Calculated properties

formula & space group & method & distance to the next valence band [eV] \\
\hline
trigonal ZrUPbO6 & P-31c & r2SCAN meta-GGA & 0.74 \\
monoclinic Cd2BiK3O6 & C2/m & r2SCAN meta-GGA & 0.00 \\
triclinic AlH5C6OCl2 & P-1 & r2SCAN+rVV10 & 0.45 \\
triclinic C18H5F5 & P-1 & r2SCAN+rVV10 & 0.02 \\
triclinic C20H6F10N2 & P-1 & r2SCAN+rVV10 & 0.59 \\
tetragonal Cd2PbBaF8 & I-4m2 & r2SCAN meta-GGA & 1.44 \\
trigonal Ag2NaRb3H6 & P-3m1 & r2SCAN meta-GGA & 0.17 \\
triclinic AlBa2S4 & P-1 & r2SCAN+rVV10 & 0.00 \\
tetragonal In2CdMgCl6 & P4mm & r2SCAN+rVV10 & 0.00 \\
Cs4RbNaAs2 & P-6m2 & r2SCAN+rVV10 & 0.22 \\
monoclinic C17H15BrOS & P21 & r2SCAN+rVV10 & 0.00 \\
CoAsO4 & I41md & r2SCAN+U & 0.00 \\
orthorhombic La4N2Te3 & Pnma & r2SCAN+rVV10 & 0.00 \\
monoclinic BiLaBa2O6 & C2/m & r2SCAN meta-GGA & 0.00 \\
monoclinic C18H15FO & Pc & r2SCAN+rVV10 & 0.00 \\
hexagonal BaO & P63/m & r2SCAN+rVV10 & 0.02 \\